First-principles data

At the PET-MAD-S 1.6 (machine-learned potential) level, CsCl-type RuSi (Pm-3m, No. 221) (-4.5% [001] uniaxial strain) shows a lowest optical-branch frequency at the BZ center (negative for an imaginary mode) of 266.1 cm^-1.
At the EAM (force field) level, Ag3Al4Ni (R3, No. 146) shows a lowest optical-branch frequency at the BZ center (negative for an imaginary mode) of 35.24 cm^-1.
At the LDA level, AlAsGaSb (P3m1, No. 156) shows a lowest optical-branch frequency at the BZ center (negative for an imaginary mode) of 48.59 cm^-1.
According to PBEsol, Hg3S2Se (P3m1) has a lowest optical-branch frequency at the BZ center (negative for an imaginary mode) of 20.61 cm^-1.
According to LDA, Zn3Zr (Pm-3m, No. 221) has a lowest optical-branch frequency at the BZ center (negative for an imaginary mode) of 109.7 cm^-1.
At the PBEsol level, HfGeSi2O8 (I-4m2) shows a lowest optical-branch frequency at the BZ center (negative for an imaginary mode) of -68.57 cm^-1.
At the PBEsol level, AlGa2N4Sc (P-42m, No. 111) (at 4 GPa) shows a lowest optical-branch frequency at the BZ center (negative for an imaginary mode) of 181.3 cm^-1 and a mean high-frequency relative permittivity of 5.951.
At the r2SCAN level, an isolated sheet of ordered GeS0.5Se0.5 (remark: doubtful: it relaxed to a cell whose proportions differ from the given one's by over 8%) shows a lowest optical-branch frequency at the BZ center (negative for an imaginary mode) of 42.39 cm^-1.
At the PBE level, AgBiO2 (R-3m) (+1.5% biaxial strain in the (0001) plane) shows a lowest optical-branch frequency at the BZ center (negative for an imaginary mode) of 18.98 cm^-1, a mean high-frequency relative permittivity of 6.389, a static refractive index n(0) averaged over directions of 2.528 and an optical anisotropy Δn (ne − no) of -0.305.
At the PET-OMat-S (machine-learned potential) level, chalcopyrite As2GeZn (+0.5% [001] uniaxial strain) shows a lowest optical-branch frequency at the BZ center (negative for an imaginary mode) of 70.52 cm^-1.
At the PBEsol+U level, SrCdZnAs2 (P3m1) shows a lowest optical-branch frequency at the BZ center (negative for an imaginary mode) of 59.39 cm^-1.
At the MACE-MPA-0 (machine-learned potential) level, LaLuO3 (P21/m, No. 11) shows a lowest optical-branch frequency at the BZ center (negative for an imaginary mode) of 72.75 cm^-1.
According to r2SCAN, HfZrC2 (R-3m) (+2% biaxial strain in the (0001) plane) has a lowest optical-branch frequency at the BZ center (negative for an imaginary mode) of 150.1 cm^-1.
According to r2SCAN, C3Hf2W (I4/mmm, No. 139) has a lowest optical-branch frequency at the BZ center (negative for an imaginary mode) of 118.9 cm^-1.
According to GFN1-xTB (tight binding), PtS (P42/mmc, No. 131) (ε_biax = -0.75% in the (001) plane) (remark: doubtful: it relaxed to a cell whose proportions differ from the given one's by over 8%) has a lowest optical-branch frequency at the BZ center (negative for an imaginary mode) of 75.46 cm^-1.
According to PBE, AsClMg2 (P3m1, No. 156) has a lowest optical-branch frequency at the BZ center (negative for an imaginary mode) of 62.49 cm^-1.
According to Tersoff (force field), 3C-CSi (F-43m, No. 216) (uniaxial ε_[001] = +2%, ε⊥ = 0) has a lowest optical-branch frequency at the BZ center (negative for an imaginary mode) of 941.5 cm^-1.
At the PBE+D3(BJ)-ATM level, O3SnZr (R3m, No. 160) shows a lowest optical-branch frequency at the BZ center (negative for an imaginary mode) of 135.4 cm^-1, a mean high-frequency relative permittivity of 5.837, a static refractive index n(0) averaged over directions of 2.416 and an optical anisotropy Δn (ne − no) of -0.111.
At the MACE-MPA-0 (machine-learned potential) level, Nb2S5 (Pmm2, No. 25) shows a lowest optical-branch frequency at the BZ center (negative for an imaginary mode) of -71.36 cm^-1.
At the r2SCAN level, CCr3N3Ta (P3m1, No. 156) (+1.6% [0001] uniaxial strain) shows a lowest optical-branch frequency at the BZ center (negative for an imaginary mode) of 142.3 cm^-1.
At the SevenNet-0 (machine-learned potential) level, ordered In0.5Al0.5Sb (P3m1, No. 156) (ε_biax = +2.4% in the (0001) plane) shows a lowest optical-branch frequency at the BZ center (negative for an imaginary mode) of 47.21 cm^-1.
At the PBE level, AgMo (Cmmm, No. 65) (+2% [001] uniaxial strain) shows a lowest optical-branch frequency at the BZ center (negative for an imaginary mode) of 48.93 cm^-1.
According to SevenNet-0 (machine-learned potential), Cd2Cl3Ge2N3 (R3, No. 146) has a lowest optical-branch frequency at the BZ center (negative for an imaginary mode) of 46.49 cm^-1.
According to SevenNet-l3i5 (machine-learned potential), Al2Re (P-3m1, No. 164) has a lowest optical-branch frequency at the BZ center (negative for an imaginary mode) of 97.06 cm^-1.
According to PET-OMat-S (machine-learned potential), In2LiY2Zn (P-6m2, No. 187) has a lowest optical-branch frequency at the BZ center (negative for an imaginary mode) of -52.71 cm^-1.
At the PBE+D3(BJ) level, Ca2O (R-3m, No. 166) shows a lowest optical-branch frequency at the BZ center (negative for an imaginary mode) of 119.8 cm^-1.
At the PBEsol level, L10 FePd shows a lowest optical-branch frequency at the BZ center (negative for an imaginary mode) of 175.2 cm^-1.
According to MACE-MPA-0 (machine-learned potential), Al2NbO12Sr4Ta (I4/mmm, No. 139) has a lowest optical-branch frequency at the BZ center (negative for an imaginary mode) of -163.6 cm^-1.
At the LDA level, BaO2Sn (P4mm, No. 99) shows a lowest optical-branch frequency at the BZ center (negative for an imaginary mode) of 126.5 cm^-1.
According to PBEsol, SrPbTi2O6 (Pmm2) has a lowest optical-branch frequency at the BZ center (negative for an imaginary mode) of 61.71 cm^-1, a mean high-frequency relative permittivity of 6.615 and a static refractive index n(0) averaged over directions of 2.572. Measurements on Pb0.5Sr0.5TiO3 (alloy) find a refractive index of 2.27 (film, at 532 nm).
At the PET-OMat-S+D3(BJ) (machine-learned potential) level, wurtzite ZnO (P63mc) shows a lowest optical-branch frequency at the BZ center (negative for an imaginary mode) of 96.15 cm^-1.
At the SevenNet-l3i5 (machine-learned potential) level, C4Ge4Si7Ta (P3m1, No. 156) shows a lowest optical-branch frequency at the BZ center (negative for an imaginary mode) of 10.66 cm^-1.